RuPdTiSi6 [P3m1]
functional: RPBE
mean atomic volume: 16.2 A^3/atom